{"formula": "CdZrSi2O7", "sg": "No. 5", "xc": "PBEsol", "formation energy [eV/atom]": -2.7}
{"formula": "Ti2WAl", "sg": "P4/mmm", "xc": "HSE06", "calculated band gap [eV]": 0.0}